We ran rev-vdW-DF2 on CrS4Zn2 in Aem2 and found that its density is 3.535 g/cm³, its mean distance to the nearest neighbour is 2.238 Å, its lattice constant a is 7.821 Å, its lattice constant b is 7.739 Å and its lattice constant c is 9.655 Å.
We ran LDA (VWN) on Nb7Pt in I4/mmm and found that its density of states within about 0.2 eV of the Fermi level is 0.819 states/eV per atom.
We ran DFT-PBEsol on Mo5Sn in Cmmm and found that its formation energy is 0.14 eV/atom.
We ran SevenNet-l3i5 (machine-learned potential) on Ge6NiY2 in Amm2 and found that its formation energy is -0.53 eV/atom.
We ran DFT-PBEsol on AlMn in P4/mmm ((001)-plane biaxial strain: +2.4%) (remark: not the ground state) and found that its density of states within about 0.4 eV of the Fermi level is 1.571 states/eV per atom, its largest spin moment on one atom is 1.707 μB, its energy relative to the unstrained cell is 8.143 meV/atom and its mean in-plane stress, positive in tension is 3.967 GPa. Measurements on unstrained AlMn (τ, P4/mmm) find an ordered moment of 1.94 μB (for Mn).
When Ag3C6CdKN6 in P312 is calculated with DFT-HSE06, the lattice constant a is 7.190 Å, the lattice constant c is 8.233 Å, the density is 2.844 g/cm³ and the mean distance to the nearest neighbour is 1.495 Å.
When AgAuTi in I4mm (constrained to the ScAuAg lattice) is calculated with DFT-PBEsol, the elastic constant C33 is 165.0 GPa, the elastic constant C44 is 55.50 GPa and the largest spin moment on one atom is 0.378 μB.
When ZrTiPd2 in P4/mmm (-0.5% biaxial strain in the (001) plane) is calculated with DFT-r2SCAN, the calculated band gap is 0.00 eV.
When As4BiLa5 in I4/mmm (uniaxially strained by -3% along [110]) is calculated with v2-sregTM, the density of states within about 0.2 eV of the Fermi level is 0.081 states/eV per atom.
We ran DFT-r2SCAN on BaPb2P2O8 in R3m and found that its electron effective mass is 0.87 m_e.
We ran DFT-PBEsol on Fe5Si in P-3m1 ((0001)-plane biaxial strain: -1%) and found that its strain normal to the (0001) plane is 0.666 %.
When Na2AgTl3S6 in C2/m is calculated with DFT-HSE06, the calculated smallest direct gap is 1.050 eV.
When Al5As7GaIn in R3m (constrained to the InGaAl5P7 lattice) is calculated with DFT-HSE06, the calculated smallest direct gap is 1.963 eV, the shear modulus (Hill average) is 41.27 GPa, the Young's modulus (Hill average) is 110.3 GPa, the elastic constant C11 is 177.2 GPa, the elastic constant C12 is 84.41 GPa and the elastic constant C13 is 74.66 GPa.
We ran optB88-vdW on Mg5SSeTe3 in R3m and found that its calculated band gap is 1.84 eV.
We ran DFT-PBEsol on CdHg4Se3Te2 in Cm and found that its formation energy is -0.23 eV/atom.
When SSe2TeZn4 in R3m is calculated with DFT-PBEsol, the electron effective mass is 0.09 m_e.
When TiFePt2 in I4/mmm is calculated with DFT-HSE06, the elastic constant C13 is 147.3 GPa, the elastic constant C33 is 368.0 GPa, the elastic constant C44 is 120.0 GPa, the largest spin moment on one atom is 3.399 μB, the Poisson's ratio (Hill average) is 0.287 and the longitudinal speed of sound in a polycrystal is 5.014 km/s.
We ran MACE-MPA-0 (machine-learned potential) on Cu4Zn2SiGeO4Te4 in Amm2 (remark: doubtful: it relaxed to a cell whose proportions differ from the given one's by over 8%) and found that its lowest optical phonon at the zone centre (negative if imaginary) is -27.43 cm⁻¹.
When AlCdPd2Sr in I-4m2 is calculated with DFT-HSE06, the volume is 21.9 Å³/atom.
When AgAuPd2Pt7 in Cm ((010)-plane biaxial strain: +1%) is calculated with WC, the density of states within about 0.4 eV of the Fermi level is 1.312 states/eV per atom.
When Mn4SiV3 in Pmmm is calculated with MACE-MPA-0 (machine-learned potential), the volume is 11.7 Å³/atom.
We ran PET-OMat-S (machine-learned potential) on AlC2N3Ti4 in R3m and found that its bulk modulus is 250 GPa.
When PdAu2 in C2/m is calculated with SG4 (remark: doubtful: it includes the strain energy of another functional's geometry), the formation energy is -0.07 eV/atom.
We ran vdW-DF-C09 on Hf5In in Cmmm and found that its calculated band gap is 0.00 eV.
When AgInMgTe3 in Cm is calculated with DFT-PBEsol (remark: doubtful), the hole mass (harmonic mean over directions) is 0.167 m_e.
We ran DFT-PBEsol on TaNb3Pt2Si4 in Cm (on the lattice of TaNb3Ni2Si4) and found that its density of states within about 0.2 eV of the Fermi level is 0.300 states/eV per atom.
When Al4LuNb2 in I4/mmm is calculated with DFT-PBEsol, the density of states within about 0.2 eV of the Fermi level is 0.494 states/eV per atom.
We ran DFT-HSE06 on Au4Cu3Hg in I4/mmm (constrained to the Au4Cu3Zn lattice) and found that its calculated band gap is 0.00 eV.
We ran DFT-r2SCAN on Ag2SSe2Zr in Cmc2_1 and found that its volume is 25.5 Å³/atom.
When Pt5PbP in P4/mmm (+1.2% biaxial strain in the (110) plane) is calculated with HSEsol+SOC, the density of states within about 0.2 eV of the Fermi level is 0.294 states/eV per atom.
When InIrRh6 in P4/mmm (uniaxial [001] strain of +3%, laterally clamped) is calculated with DFT-r2SCAN, the reflectance at 589 nm is 76.42 %, the refractive index at 589 nm is 2.465, the extinction coefficient at 589 nm is 5.459, the refractive index at 193 nm is 0.898 and the extinction coefficient at 193 nm is 1.849.
We ran DFT-PBEsol on BaBiPS4 in C2/m and found that its density of states within about 0.4 eV of the Fermi level is 0.322 states/eV per atom.